glassy 56.2Ta2O5·43.8MgO by r2SCAN with HSE06's shift (remark: a learned potential made the glass) → calculated Tauc optical gap 4.683 eV, n at 633 nm 2.052
glassy 72.6ZrO2·27.4Al2O3 by r2SCAN with HSE06's shift (remark: a learned potential made the glass) → calculated Tauc optical gap 5.366 eV, n at 633 nm 2.006
glassy Al0.61Ba0.39O0.998N0.204 by r2SCAN with HSE06's shift (remark: a learned potential made the glass) → calculated Tauc optical gap 4.126 eV, n at 633 nm 1.827
glassy Ge19Te69Se12 by r2SCAN with HSE06's shift (remark: a learned potential made the glass; this method failed a lab check: Tauc gap, between like materials) → calculated Tauc optical gap 0.679 eV
glassy In14Ge11Te75 by r2SCAN with HSE06's shift (remark: a learned potential made the glass; this method failed a lab check: Tauc gap, between like materials) → calculated Tauc optical gap 0.643 eV
glassy Ge9Te84S7 by r2SCAN with HSE06's shift (remark: a learned potential made the glass; this method failed a lab check: Tauc gap, between like materials) → calculated Tauc optical gap 0.523 eV
amorphous Ti64Zr36 oxide by r2SCAN with HSE06's shift (remark: a learned potential made the glass) → calculated Tauc optical gap 4.119 eV, n at 633 nm 2.349
glassy 66.7Nb2O5·33.3TiO2 by r2SCAN with HSE06's shift (remark: a learned potential made the glass) → calculated Tauc optical gap 4.109 eV
glassy 29.9Al2O3·31.2HfO2·22.1SiO2·16.9ZrO2 by r2SCAN with HSE06's shift (remark: a learned potential made the glass) → calculated Tauc optical gap 5.733 eV, n at 633 nm 1.831
glassy Ge10As20Te48S22 by r2SCAN with HSE06's shift (remark: a learned potential made the glass; this method failed a lab check: Tauc gap, between like materials) → calculated Tauc optical gap 0.843 eV
amorphous Hf58La34Sr8 oxide by r2SCAN with HSE06's shift (remark: a learned potential made the glass) → calculated Tauc optical gap 5.449 eV, n at 633 nm 2.043
glassy As27Te18Se47S8 by r2SCAN with HSE06's shift (remark: a learned potential made the glass; this method failed a lab check: Tauc gap, between like materials) → calculated Tauc optical gap 1.213 eV
amorphous Ge19Se51S30 by r2SCAN with HSE06's shift (remark: a learned potential made the glass; this method failed a lab check: Tauc gap, between like materials) → calculated Tauc optical gap 1.899 eV
glassy Ge11Te71Se18 by r2SCAN with HSE06's shift (remark: a learned potential made the glass; this method failed a lab check: Tauc gap, between like materials) → calculated Tauc optical gap 0.688 eV
amorphous Nb51Ta37La12 oxide by r2SCAN with HSE06's shift (remark: a learned potential made the glass) → calculated Tauc optical gap 4.333 eV, n at 633 nm 2.129
glassy Ge23Te9Se68 by r2SCAN with HSE06's shift (remark: a learned potential made the glass; this method failed a lab check: Tauc gap, between like materials) → calculated Tauc optical gap 1.578 eV